DFT results

At the r2SCAN meta-GGA level, the fcc Cu Σ13 (510)[001] symmetric tilt GB with Mg at the boundary (1.02 solute atoms/nm²) (remark: this method missed its lab check) shows a ΔE_seg of the lowest-energy segregation site vs. the most stable bulk Cu site (negative = favourable) of -1.03 eV. According to TASK, near-interface H interstitial in Si2N2O/Si(001) (d = 0.8 Å from interface 1 into a-Si2N2O, bonding: 1 Si (q = +1), 1 Si (q = -1)) (remark: one site in one model; includes a wider rearrangement of the stack; the same calculation in HSE06 missed its lab check) has a disproportionation energy U_eff for 2 D^q → D^(q+1) + D^(q−1), q = 0 of 0.15 eV. According to PBE0-D3(BJ)//ωB97X-D3(BJ), the product adduct in the gas-phase ligand-exchange reaction of Ti(CH3)Br3 with Al(CH3)3 to give Ti(CH3)2Br2 and Al(CH3)2Br (multiplicity = 1) (remark: not checked against measurements) has a H − H(separated reactants) at 298 K of -63.2 kJ/mol. According to r2SCAN+rVV10, the Sb_5 cluster on W(110) with a 1/2 ML (2×1) O overlayer in threefold hollows (unreacted on the surface) (remark: this method missed its lab check; the flat form isn't level) has an energy of the heaped or upright form relative to the flat-lying form of 1.04 eV. According to GGA-PBEsol, the band of the Si-H stretch of SiH bonded to three Si (one mode per cell) at the reacting site before the step H* + H* → H2(g) (at neighbouring atoms of two dimers in one row (Si-H and Sn-H)) on (2×1) phase of H-covered Si(001) (computational cell 2.4 nm² in area) (remark: not checked against measurements) has an IIR per cell (E ⊥ surface) of 11 km/mol. According to transition-state theory on RPBE//r2SCAN+rVV10, the reaction (O)2Si(OEt)2* + H2O → (O)2Si(OH)(OEt)* + EtOH (co-reactant's ligand exchange; following O-H* + Si(OEt)4 → O-Si(OEt)3* + EtOH and then O-H* + O-Si(OEt)3* → (O)2Si(OEt)2* + EtOH; the grafted Si is bonded to two O of the surface) on amorphous SiO2 with 4.1 OH per nm² (1.45 nm² cell) (remark: r2SCAN+rVV10 missed its lab check on barriers; one patch of a glass that a learned potential made) has a common logarithm of the reaction rate in s⁻¹ per open site under 1 Torr of reactant gas at 100 °C of -19.8, a common logarithm of the reaction rate in s⁻¹ per open site under 1 Torr of reactant gas at 200 °C of -15.5, a common logarithm of the reaction rate in s⁻¹ per open site under 1 Torr of reactant gas at 300 °C of -12.7 and a common logarithm of the reaction rate in s⁻¹ per open site under 1 Torr of reactant gas at 400 °C of -10.7. At the HSE06 hybrid DFT level, a defect pair of a H interstitial and Hf-site W in HfZrO4 (HZO) (Pc) (net magnetization 1 μB (q = +2), 2 μB (q = +1), metastable geometry for q = +2) (remark: the pair isn't bound at some charges; the host also self-traps holes; such barriers missed their lab check, and real ones can be far lower) shows a Marcus barrier for valence-band hole capture by the +1 charge state of 1.34 eV. At the rev-vdW-DF2 level, the reaction CH3CH2CH2N(CH3)CH3* → CH3CHCH2N(CH3)CH3* + H* on Ni/Si-terminated NiSi(010) (axes b < a < c) (remark: this method missed its lab check) shows an activation energy from the adsorbed reactant of 0.94 eV and an ETS − E(gas-phase reactant) of -0.34 eV. According to TASK, an O vacancy near the interface of amorphous Al2O3 on bixbyite In2O3(001) (2.5 Å into the bixbyite In2O3 from interface 2, at a site bonded to 4 In) (remark: one site in one model; the same calculation in HSE06 missed its lab check) has an ε(+2/+1) relative to the valence band maximum of bixbyite In2O3 of 2.16 eV and an ε(+1/0) relative to the valence band maximum of bixbyite In2O3 of 2.24 eV. According to transition-state theory on r2SCAN+rVV10, the ligand transfer O* + BF3 → O-BF2* + F*, which hands F to a top Y atom (originally bonded to 5 O) on bare bixbyite Y2O3(111) (1.94 nm² cell) (remark: not checked against measurements; the ligand ends on another atom) has a log10 of the surface reaction rate constant in s⁻¹ at 150 °C, from the adsorbed state of 8.0, a log10 of the surface reaction rate constant in s⁻¹ at 250 °C, from the adsorbed state of 9.1 and a log10 of the surface reaction rate constant in s⁻¹ at 350 °C, from the adsorbed state of 9.9. According to r2SCAN+rVV10 on r2SCAN geometries, an extra Ru atom in amorphous CaMgSi2O6 (mean over cells' lowest sites) (remark: not checked against measurements; a learned potential made the glass) has a (4+/3+) thermodynamic transition level above the valence band edge of 0.36 eV, a (3+/2+) thermodynamic transition level above the valence band edge of 1.40 eV, a (2+/0) thermodynamic transition level above the valence band edge of 2.81 eV and a (0/-) thermodynamic transition level above the valence band edge of 3.25 eV. At the r2SCAN ΔSCF level, an O atom (neighbours In at 2.14 Å (which has 6 O), In at 2.20 Å (6 O), In at 2.20 Å (5 O), In at 2.24 Å (6 O)) in a-InGaZnO (In:Ga:Zn = 3:1:1) (pristine, quenched model 6) (remark: not checked against measurements; a learned potential made the glass) shows a XPS chemical shift ΔEb of the O 1s level relative to its mean in the defect-free film of 0.27 eV. According to optB88-vdW//rev-vdW-DF2, the reaction Hf(cyclo[C(CH2)CHCHCHCH])(CH3O)(MeCp)(CH3)* → Hf(CH3O)(MeCp)(CH3)* + cyclo[C(CH2)CHCHCHCH]* on Hf/N-terminated HfN(100) (remark: this method puts whole depositions too far uphill; an adsorbate's ring lies on the surface, and has nearly left its metal) has a ΔE_rxn (species adsorbed separately) of -0.12 eV. At the GGA-PBEsol level, diffusion of the interstitial C along the coincidence interface of Si-terminated CoSi2(111) with bcc Ta(110) (heterointerface cell of 5:8 surface cells at 24.7°, Ta lattice strained to fit by 0.5% and -1.5%) (remark: the same calculation in r2SCAN missed its lab check; an idealized interface; the defect probably lies lower away from the interface; the defect's lowest form includes an antisite, and might come apart; some host atoms leave their sites in the lowest form) shows a lowest activation energy for migration along the boundary minus that in the bulk of -0.20 eV and a migration barrier in the easiest direction minus the bulk's, plus the segregation energy of -3.07 eV. At the PBEsol + non-self-consistent spin-orbit coupling on rescaled r2SCAN geometries level, a free-standing 0.83 nm diameter [100] nanowire of ZrSi2 (Cmcm) (12 atoms per repeat, as Zr4Si8, 300 K, current along the wire) (remark: not checked against measurements; partly reconstructed from the ideal cut) shows a ballistic conductance Gb of 2.18 G₀, a ballistic Landauer conductance per cross-sectional area G/A of 0.315 ×10¹⁵ S/m², a ballistic G/A as a fraction of the bulk value of 0.927 and a CRTA conductivity divided by the bulk value at identical τ of 0.489. According to LAK on r2SCAN geometries, an O atom (bonded to 4 In; 3.77 Å from the defect) (the higher in coupling of 2 such) at an O vacancy with one H 3.3 Å away (charge -1; as H on metal; the missing O was bonded to 2 Ga and 1 Zn; the metals nearest to the vacant site are Ga at 1.6 Å, In at 2.0 Å, Ga at 2.2 Å, Zn at 3.3 Å and In at 3.7 Å) in a-InGaZnO (In:Ga:Zn = 10:1:1) (remark: such values missed their lab check; a learned potential made the glass; it may ionize in a larger cell; metals trap two of the electrons, and in HSE06 such forms are almost never as stable as charge +1; includes a lasting rearrangement of the glass) has a ¹⁷O QCC (C_Q) of 2.07 MHz. According to r2SCAN meta-GGA, Al-site Pt in w-aluminum nitride (total magnetization (μB): 2 for q = +1, 3 for q = 0) (remark: such barriers missed their lab check, and real ones can be far lower) has a hole capture barrier Eb (classical, CCD, initial charge state q = 0) of 0.14 eV and a Marcus barrier for valence-band hole capture by the 0 charge state of 0.07 eV. At the r2SCAN meta-GGA level, HfO2 (polar orthorhombic Pca2₁) doped with Gd on 6.25% of the cation sublattice and charge-balanced by vacancies on 1.56% of O sites (ε = +1% (biaxial), (111) film, Hf30Gd2O63 SQS supercell, uniform P reversal along the tetragonal-mediated path) (remark: the same calculation in r2SCAN+rVV10 missed its lab check; real films switch at far lower fields) shows a forward-switching intrinsic Ec, from the steepest gradient of the energy–polarization path of 12.9 MV/cm and an intrinsic coercive field from the maximum slope of the switching path, backward of 12.0 MV/cm. At the RPBE//rev-vdW-DF2 level, CH2NH2(a) → CH2NH(a) + H(a) on the Si-terminated (110) face of Mo5Si3 (remark: not checked against measurements) shows a ΔE_rxn (species adsorbed separately) of -0.54 eV. At the RPBE at r2SCAN's lattice level, a defect pair of O-site N and Zn-site Cu in zincite (zinc(II) oxide) (charge 0, Cs symmetry, local vibrational mode: the only one, mainly a stretch of Cu-N) (remark: its lab check passed, but had no case like this; may lie within the host's longitudinal optical band) shows a harm. freq. of 607 1/cm. According to r2SCAN+rVV10//rev-vdW-DF2, the reaction MoF5(g) + 5/4 SiHCl3(g) + 5/4 H2(g) → Mo(s) + 5/4 SiF4(g) + 15/4 HCl(g) (remark: this method missed its lab check, putting depositions too far uphill) has an electronic reaction energy ΔEr of -2.90 eV, a free energy change of the reaction at 200 °C, 1 bar of each gas of -3.60 eV, a free energy change of the reaction at 300 °C, 1 bar of each gas of -3.75 eV and a free energy change of the reaction at 400 °C, 1 bar of each gas of -3.90 eV. At the GGA-PBEsol level, the band of the scissor of CH2 bonded to two C (2 modes per cell) at the reacting site after the step Ru(EtCp)2 → C14H17Ru* + H* (Ru(EtCp)2 dissociates at a C-H bond of an ethyl's CH3) on Ir(111) with no preadsorbed species (computational cell 1.0 nm² in area) (remark: such values missed their lab check in r2SCAN+rVV10; the product may have lower forms) shows an intensity-weighted band center in the harmonic approximation of 1377 1/cm. According to r2SCAN+rVV10 on rev-vdW-DF2 geometries, an ordered monolayer of the carboxylic acid C12H25NO2 (R-COOH → RCOO* + H*, R = 11-aminoundecyl, H* on a surface anion) on clean rutile TiO2(110) slab (remark: not checked against measurements; sensitive to the slab's thickness; a small difference, which magnifies errors; at one density or more, not every molecule is bonded to the surface; at one density or more, protons moved, so the layer isn't quite the equation's product) has a reaction energy per additional molecule as coverage goes from 3.49 to 5.23 nm⁻² (negative if favourable) of -1.8 eV. According to LAK on r2SCAN geometries, an O atom (bonded to 1 In, 1 Ga and 2 Zn; 3.52 Å from the defect) at interstitial H (charge -1; as a hydroxyl; nearest metals Ga at 2.3 Å, Zn at 2.3 Å, Zn at 2.6 Å, Zn at 2.7 Å and Zn at 2.8 Å) in a-InGaZnO (In:Ga:Zn = 1:3:6) (remark: such values missed their lab check; a learned potential made the glass; metals trap two of the electrons, and in HSE06 such forms are almost never as stable as charge +1) has a ¹⁷O QCC (C_Q) of 1.39 MHz. According to transition-state theory with Eckart tunneling on ωB97M-V//ωB97X-D3(BJ), the gas-phase protolysis AlH(CH3)(OH) + H2O → AlH(OH)2 + CH4 (remark: this method missed its lab check on rates; overstated, as the saddle lies below the reactants) has a log10 rate constant (cm3 molecule-1 s-1, 100 °C, high-P limit) of -13.1, a log10 rate constant (cm3 molecule-1 s-1, 200 °C, high-P limit) of -13.2, a log10 rate constant (cm3 molecule-1 s-1, 300 °C, high-P limit) of -13.1 and a log10 rate constant (cm3 molecule-1 s-1, 400 °C, high-P limit) of -13.1. At the HSE06-D3(BJ)//r2SCAN+rVV10 level, the etch step (*Ge)GeH3 → *GeH + GeH2(g) (GeH2 leaving; once the site has reacted with 2 H2) on Ge(111):H (1 H per top Ge) (simulation box with 1.25 nm² in-plane area) (remark: r2SCAN+rVV10 missed its lab check on desorption; may include the relief of strain in an etched pit) shows a reaction energy (products separated) of 2.03 eV. At the r2SCAN meta-GGA level, an O atom (bonded to 4 Zn; 3.70 Å from the defect) at interstitial H (charge -1; as a hydroxyl; nearest metals Zn at 2.5 Å, Zn at 2.6 Å, Zn at 2.6 Å, Zn at 2.7 Å and In at 2.7 Å) in amorphous oxide of In and Zn in the atomic ratio 1:5 (remark: not checked against measurements; a learned potential made the glass; it may ionize in a larger cell; metals trap two of the electrons, and in HSE06 such forms are almost never as stable as charge +1; includes a lasting rearrangement of the glass; without the cell's charged background, about 0.2 eV higher per unit of positive charge; with the core hole its sign may differ) shows an O 1s binding energy shift without final-state effects, relative to the O average in the defect-free film of -0.26 eV and a defect-induced initial-state shift in the O 1s binding energy of the same atom of 0.08 eV. According to r2SCAN ΔSCF on HSE06 geometries, an O atom (bonded to 3 Al at 1.73 to 1.89 Å; 2.9 Å from the defect's centre; 3.2 Å into the amorphous Al2O3 from the interface) at an O vacancy with added N (charge -1; 5.3 Å into the amorphous Al2O3 from the interface) in a stack of amorphous Al2O3 on an amorphous In3GaZn2O8 substrate (remark: atoms' shifts narrowly missed their lab check; one small model of the interface) has a core-level shift (CLS) of O 1s from its mean binding energy inside the pristine (defect-free) amorphous Al2O3 of -0.74 eV. At the ωB97M-V//ωB97X-D3(BJ) level, the gas-phase dissociation PdCl2(cod)⁺ → PdCl(cod) + Cl⁺ (cod: 1,5-cyclooctadiene) (remark: not checked against measurements) shows a ΔE_diss(0 K) of 7.21 eV. At the LAK on r2SCAN geometries level, an O atom (bonded to 4 In; 2.88 Å from the defect) at an O vacancy holding one H (charge -1; as H on metal; the missing O was bonded to 2 In and 2 Zn; nearest metals Zn at 1.8 Å, In at 1.8 Å, Zn at 2.3 Å, In at 2.3 Å and Zn at 3.3 Å) in amorphous oxide of In and Zn in the atomic ratio 2:1 (remark: such values missed their lab check; a learned potential made the glass; the structure isn't a minimum in HSE06; it may ionize in a larger cell; metals trap two of the electrons, and in HSE06 such forms are almost never as stable as charge +1) shows a ¹⁷O QCC (C_Q) of 2.21 MHz. According to r2SCAN meta-GGA, a defect pair of a H interstitial and Al-site Si in alpha-aluminum oxide (net magnetization 1 μB (q = +1), 0 μB (q = 0), metastable geometry for q = +1) (remark: one charge is never the lowest (negative U); such values missed their lab check) has a lattice relaxation energy in charge state +1, starting from the relaxed structure of charge state 0 of 2.06 eV, a Huang–Rhys factor in charge state +1, starting from the geometry of charge state 0 of 24, a ħΩ (charge +1, +1/0 configuration coordinate) of 83 meV, a lattice relaxation energy in charge state 0, starting from the relaxed structure of charge state +1 of 2.71 eV, a Huang–Rhys factor in charge state 0, starting from the geometry of charge state +1 of 33 and a ħΩ (charge 0, +1/0 configuration coordinate) of 78 meV. According to B3LYP-D4/C-PCM, TS3 for water cleavage of the Si–N bond in Si(NH2)2(OH)–NHSiH3, a silicon nitride cluster model, in aqueous solution (2 further explicit waters, in pure water, associative path; at this point: H transfer) has a r(Si–N_leaving) of 2.022 Å and a magnitude of the imaginary wavenumber of 428 1/cm.